First-principles data

second intermediate in the aqueous cleavage of the Si-O bond of Si(OSiH3)2(OH)-OH (a cluster model of SiO2) by HF with H3PO4, 3 further explicit waters, etchant at 1 mol/L, its parts already together, associative path; at this point: adduct by ωB97M-V/SMD//B3LYP-D4 → Wiberg bond order between the central Si and the leaving O 0.53, intrinsic atomic orbital (IAO) charge on the Si center 1.92 e, leaving-oxygen IAO charge -0.71 e, Wiberg bond index of the newly formed Si–F bond 0.51
Si(OH)2F-OSiH3 cluster model of SiO2 at the first transition state of silicon–oxygen bond scission by HF2⁻ in water, no further explicit waters, etchant at 1 mol/L, associative path; at this point: Si-F forms by ωB97M-V/SMD//B3LYP-D4 → Wiberg bond order between the central Si and the leaving O 0.72, intrinsic atomic orbital (IAO) charge on the Si center 1.98 e, leaving-oxygen IAO charge -1.02 e, Wiberg bond order of the Si–F bond being formed 0.17
second transition state in the aqueous cleavage of the Si-O bond of SiF3-OSn(OH)3 (a cluster model of a silicate of Sn) by HF2⁻, 3 further explicit waters, etchant at 1 mol/L, associative path; at this point: 2 H transfers by ωB97M-V/SMD//B3LYP-D4 → Wiberg bond order between the central Si and the leaving O 0.69, intrinsic atomic orbital (IAO) charge on the Si center 2.04 e, leaving-oxygen IAO charge -0.93 e
first intermediate in the aqueous cleavage of the Si-O bond of Si(OH)2F-OH by HF with H3PO4, 3 further explicit waters, etchant at 1 mol/L, its parts already together, associative path; at this point: adduct by ωB97M-V/SMD//B3LYP-D4 → Wiberg bond order between the central Si and the leaving O 0.65, intrinsic atomic orbital (IAO) charge on the Si center 1.97 e, leaving-oxygen IAO charge -0.85 e
the second intermediate in the aqueous cleavage of the Si-O bond of Si(OH)2-O in the ring Si(OH)2O(SiH2O)4 (a cluster model of SiO2) by HF with H3PO4, 3 further explicit waters, etchant at 1 mol/L, its parts already together, associative path; at this point: adduct by ωB97M-V/SMD//B3LYP-D4 → Wiberg bond order between the central Si and the leaving O 0.37, intrinsic atomic orbital (IAO) charge on the Si center 1.94 e, leaving-oxygen IAO charge -0.86 e, Wiberg bond index of the newly formed Si–F bond 0.54
third transition state in the aqueous cleavage of the Si-O bond of SiF3-OH by H3PO4 with H3O⁺, 3 further explicit waters, etchant at 1 mol/L, its parts already together, associative path; at this point: Si-O breaks and H transfer by ωB97M-V/SMD//B3LYP-D4 → Wiberg bond order between the central Si and the leaving O 0.18, intrinsic atomic orbital (IAO) charge on the Si center 2.10 e, leaving-oxygen IAO charge -0.70 e
third transition state in the aqueous cleavage of the Si-O bond of Si(OH)F2-OSi(OH)3 (a cluster model of SiO2) by HF with H3PO4, 3 further explicit waters, etchant at 1 mol/L, its parts already together, associative path; at this point: Si-O breaks by ωB97M-V/SMD//B3LYP-D4 → Wiberg bond order between the central Si and the leaving O 0.24, intrinsic atomic orbital (IAO) charge on the Si center 2.06 e, leaving-oxygen IAO charge -0.88 e
second transition state in the aqueous cleavage of the Si-O bond of Si(NH2)3-OSiH3 (a cluster model of silicon oxynitride) by HO2⁻ (keeping its O-O bond), 3 further explicit waters, etchant at 1 mol/L, associative path; at this point: H transfer by ωB97M-V/SMD//B3LYP-D4 → Wiberg bond order between the central Si and the leaving O 0.49, intrinsic atomic orbital (IAO) charge on the Si center 1.74 e, leaving-oxygen IAO charge -1.02 e
first transition state in the aqueous cleavage of the Si-O bond of Si(NH2)3-OSiH3 (a cluster model of silicon oxynitride) by H2F3⁻, 3 further explicit waters, etchant at 1 mol/L, associative path; at this point: Si-F forms and H transfer by ωB97M-V/SMD//B3LYP-D4 → Wiberg bond order between the central Si and the leaving O 0.74, intrinsic atomic orbital (IAO) charge on the Si center 1.83 e, leaving-oxygen IAO charge -1.01 e, Wiberg bond order of the Si–F bond being formed 0.08
intermediate in the aqueous cleavage of the Si-O bond of Si(CH3)(OH)2-OSiH3 (a cluster model of a low-k organosilicate) by H3PO4, 1 further explicit water, etchant at 1 mol/L, associative path; at this point: adduct by ωB97M-V/SMD//B3LYP-D4 → Wiberg bond order between the central Si and the leaving O 0.28, intrinsic atomic orbital (IAO) charge on the Si center 1.79 e, leaving-oxygen IAO charge -0.85 e
the fourth transition state in the aqueous cleavage of the Si-O bond of Si(OSiH3)2F-OSiH3 (a cluster model of SiO2) by water (helped by F⁻), 3 further explicit waters, etchant at 1 mol/L, associative path; at this point: Si-O breaks by ωB97M-V/SMD//B3LYP-D4 → Wiberg bond order between the central Si and the leaving O 0.24, intrinsic atomic orbital (IAO) charge on the Si center 1.93 e, leaving-oxygen IAO charge -0.88 e
second TS in the Si-O bond-breaking reaction of the SiO2 model cluster Si(OH)2F-OSiH3 with HF2⁻(aq), 4 further explicit waters, etchant at 1 mol/L, associative path; at this point: H transfer by ωB97M-V/SMD//B3LYP-D4 → Wiberg bond order between the central Si and the leaving O 0.42, intrinsic atomic orbital (IAO) charge on the Si center 1.95 e, leaving-oxygen IAO charge -0.92 e
first transition structure for hydrolytic scission of the Si-O bond of Si(OH)3-OSi(OSiH3)3, a molecular model of SiO2, in water, 3 further explicit waters, in pure water, associative path; at this point: Si-O forms by ωB97M-V/SMD//B3LYP-D4 → Wiberg bond order between the central Si and the leaving O 0.62, intrinsic atomic orbital (IAO) charge on the Si center 1.89 e, leaving-oxygen IAO charge -1.03 e, Wiberg bond order of the Si–O bond being formed 0.21
the first transition state in the aqueous cleavage of the Si-O bond of Si(OH)3-OB(OH)3⁻ (a cluster model of borosilicate glass) by F⁻ with NH4⁺, 3 further explicit waters, etchant at 1 mol/L, its parts already together, associative path; at this point: Si-F forms by ωB97M-V/SMD//B3LYP-D4 → Wiberg bond order between the central Si and the leaving O 0.75, intrinsic atomic orbital (IAO) charge on the Si center 1.89 e, leaving-oxygen IAO charge -0.91 e, Wiberg bond order of the Si–F bond being formed 0.27
the first intermediate in the aqueous cleavage of the Si-O bond of SiF3-OHf(OH)3 (a cluster model of a silicate of Hf) by H3PO4, 3 further explicit waters, etchant at 1 mol/L, associative path; at this point: adduct by ωB97M-V/SMD//B3LYP-D4 → Wiberg bond order between the central Si and the leaving O 0.73, intrinsic atomic orbital (IAO) charge on the Si center 2.00 e, leaving-oxygen IAO charge -0.90 e
the second transition state in the aqueous cleavage of the Si-O bond of Si(CH3)(OH)2-OSiH3 (a cluster model of a low-k organosilicate) by HF2⁻, 4 further explicit waters, etchant at 1 mol/L, associative path; at this point: Si-O breaks and H transfer by ωB97M-V/SMD//B3LYP-D4 → Wiberg bond order between the central Si and the leaving O 0.37, intrinsic atomic orbital (IAO) charge on the Si center 1.82 e, leaving-oxygen IAO charge -0.93 e
intermediate in the aqueous cleavage of the Si-O bond of SiF-O at a corner of the cube Si8O12, whose other corners bear H (a cluster model of SiO2) by OH⁻, 3 further explicit waters, etchant at 1 mol/L, associative path; at this point: adduct by ωB97M-V/SMD//B3LYP-D4 → Wiberg bond order between the central Si and the leaving O 0.54, intrinsic atomic orbital (IAO) charge on the Si center 1.91 e, leaving-oxygen IAO charge -1.02 e
fourth transition state in the aqueous cleavage of the Si-O bond of Si(OH)2F-OH by water (helped by H3PO4), 3 further explicit waters, etchant at 1 mol/L, associative path; at this point: Si-O breaks by ωB97M-V/SMD//B3LYP-D4 → Wiberg bond order between the central Si and the leaving O 0.23, intrinsic atomic orbital (IAO) charge on the Si center 1.95 e, leaving-oxygen IAO charge -0.74 e
first intermediate in the cleavage of the Si–O bond of the SiO2 cluster model SiF3-OSi(OH)3 by HF2⁻ in water, no further explicit waters, etchant at 1 mol/L, associative path; at this point: adduct by ωB97M-V/SMD//B3LYP-D4 → Wiberg bond order between the central Si and the leaving O 0.67, intrinsic atomic orbital (IAO) charge on the Si center 2.06 e, leaving-oxygen IAO charge -1.03 e
second intermediate in the aqueous cleavage of the Si-O bond of Si(OH)2F-OSi(OH)3 (a cluster model of SiO2) by acid hydrolysis with H3O⁺, 6 further explicit waters, etchant at 1 mol/L, associative path; at this point: adduct by ωB97M-V/SMD//B3LYP-D4 → Wiberg bond order between the central Si and the leaving O 0.39, intrinsic atomic orbital (IAO) charge on the Si center 1.94 e, leaving-oxygen IAO charge -0.87 e
second intermediate along the pathway by which HF breaks the Si–O bond of SiH2(GeH3)-OH (a cluster representing SiGe) in water, 3 further explicit waters, etchant at 1 mol/L, associative path; at this point: adduct by ωB97M-V/SMD//B3LYP-D4 → Wiberg bond order between the central Si and the leaving O 0.26, intrinsic atomic orbital (IAO) charge on the Si center 0.94 e, leaving-oxygen IAO charge -0.75 e, Wiberg bond index of the newly formed Si–F bond 0.49
TS3 structure on the Si–O cleavage pathway of Si(OH)3-OSi(OSiH3)3 (a molecular model of SiO2) reacting with H3PO4 in water, 3 further explicit waters, etchant at 1 mol/L, associative path; at this point: Si-O breaks by ωB97M-V/SMD//B3LYP-D4 → Wiberg bond order between the central Si and the leaving O 0.15, intrinsic atomic orbital (IAO) charge on the Si center 1.91 e, leaving-oxygen IAO charge -0.87 e
second transition state in the aqueous cleavage of the Si-O bond of Si(OSiH3)2F-OSiH3 (a cluster model of SiO2) by acetic acid, 3 further explicit waters, etchant at 1 mol/L, associative path; at this point: Si-O breaks and H transfer by ωB97M-V/SMD//B3LYP-D4 → Wiberg bond order between the central Si and the leaving O 0.18, intrinsic atomic orbital (IAO) charge on the Si center 1.96 e, leaving-oxygen IAO charge -0.87 e
second intermediate in the aqueous cleavage of the Si-O bond of Si(C6H5)(OH)2-OSiH3 (a cluster model of a low-k film or a silane's monolayer) by water, 3 further explicit waters, in pure water, associative path; at this point: adduct by ωB97M-V/SMD//B3LYP-D4 → Wiberg bond order between the central Si and the leaving O 0.44, intrinsic atomic orbital (IAO) charge on the Si center 1.77 e, leaving-oxygen IAO charge -0.97 e